{"compound": "GeSiO4", "space_group": "P21/c", "system": "neutral v_O defect (next to 1 Ge and 2 Si), 36-atom cell, from the pure elements", "method": "DFT (PBEsol)", "defect formation enthalpy ΔHf [eV]": 5.37}
{"compound": "Sn4Ni2Co", "space_group": "C2/m", "system": "(1 1 0)-oriented surface, 7.6 Å film", "method": "GAM", "near-Fermi-level density of states (DOS, window half-width ≈ 0.2 eV) [states/eV per atom]": 0.784}
{"compound": "Sn2As2Se5", "space_group": "P-3m1", "method": "r²SCAN+rVV10", "unit-cell edge length a [Å]": 3.956, "cell parameter along the c axis [Å]": 16.32}
{"compound": "NiAgRb2F6", "space_group": "Fm-3m", "system": "(1 1 0)-oriented surface, 5.9 Å film", "method": "DFT (PBEsol)", "net magnetic moment μ [μB per atom]": 0.10}
{"compound": "ZrSr3Ba3O8", "space_group": "C2/m", "method": "LDA (VWN)", "remark": "doubtful: it includes the strain energy of another functional's geometry", "ΔH_mix relative to Sr6ZrO8 (Fm-3m) and Ba6ZrO8 (Fm-3m) [meV atom⁻¹]": 29.20}
{"compound": "Ag6Au3Cu", "space_group": "C2", "method": "EAM (force field)", "atomic volume [A^3/atom]": 16.4}
{"compound": "GaIr3Sc2", "space_group": "P-3m1", "system": "Sn_Ga defect, 1 in 6", "method": "OFR2", "near-Fermi-level density of states (DOS, window half-width ≈ 0.4 eV) [states/eV per atom]": 0.417}
{"compound": "In2Sc2TeSe3", "space_group": "R3m", "method": "DFT (r2SCAN)", "me* [mₑ]": 0.42}
{"compound": "La5CS4", "space_group": "I4/m", "system": "(1 1 0)-oriented surface, 12.9 Å film", "method": "DFT (r2SCAN)", "workfunction [eV]": 2.23}
{"compound": "Zr8Au", "space_group": "I4/mmm", "method": "PET-OMAD-S (machine-learned potential)", "remark": "doubtful: it relaxed to a cell whose proportions differ from the given one's by over 8%", "K0 [GPa]": 94}
{"compound": "Cu4Ag5", "space_group": "P31m", "system": "(10-10)-oriented surface, 12.4 Å film", "method": "DFT (PBEsol)", "near-Fermi-level density of states (DOS, window half-width ≈ 0.2 eV) [states/eV per atom]": 0.281}
{"compound": "Hf4CuGa", "space_group": "P4/mcc", "method": "PET-OMat-S (machine-learned potential)", "K0 [GPa]": 111}
{"compound": "SrNbIr2Al", "space_group": "I-4m2", "system": "neutral Nb interstitial, 25-atom cell, from the pure elements", "method": "DFT (PBEsol)", "defect formation enthalpy ΔHf [eV]": 1.99}
{"compound": "NiCs2H4", "space_group": "I4/mmm", "system": "(1 0 0)-oriented surface, 9.1 Å film", "method": "MS0", "EA [eV]": 1.55}
{"compound": "Hf4RhPd3", "space_group": "Pm", "method": "DFT (r2SCAN)", "unit-cell edge length a [Å]": 5.407, "unit-cell parameter b [Å]": 4.400, "cell parameter along the c axis [Å]": 6.147}
{"compound": "Zn2PdBa", "space_group": "R3m", "method": "rev-vdW-DF2", "remark": "doubtful: it includes the strain energy of another functional's geometry", "ΔHf [eV/atom]": -0.43}
{"compound": "Rh2AsBi", "space_group": "P21/c", "method": "hybrid DFT (HSE06)", "near-Fermi-level density of states (DOS, window half-width ≈ 0.4 eV) [states/eV per atom]": 0.420}
{"compound": "Hf4Co7Ge6", "space_group": "Im-3m", "method": "DFT-LDA", "near-Fermi-level density of states (DOS, window half-width ≈ 0.4 eV) [states/eV per atom]": 0.525}
{"compound": "Hg3Sr", "space_group": "P63/mmc", "system": "Na_Sr defect, 1 in 6", "method": "PET-MAD-S 1.6 (machine-learned potential)", "ΔE_sub [eV]": 1.08}
{"compound": "Al2In2Sc4ON7", "space_group": "Cm", "system": "close pair", "method": "DFT (r2SCAN)", "calculated widest gap in the density of states around EF [eV]": 1.415, "calculated E_LUMO − E_HOMO [eV]": 0.000}
{"compound": "CsZnInCl6", "space_group": "P312", "method": "hybrid DFT (HSE06)", "calculated bandgap energy [eV]": 5.16}
{"compound": "ZrInTe", "space_group": "I4/mmm", "system": "(100) surface, 6.0 Å film", "method": "r²SCAN+SOC", "remark": "doubtful", "near-Fermi-level density of states (DOS, window half-width ≈ 0.2 eV) [states/eV per atom]": 0.744}
{"compound": "La2Pd2PAsO2", "space_group": "P4mm", "method": "DFT (PBEsol)", "calculated bandgap energy [eV]": 0.00}
{"compound": "Pd7LaAs2", "space_group": "I4/mmm", "system": "(1 0 0)-oriented surface, 4.1 Å film", "method": "DFT (r2SCAN)", "surface formation energy [J/m²]": 1.15}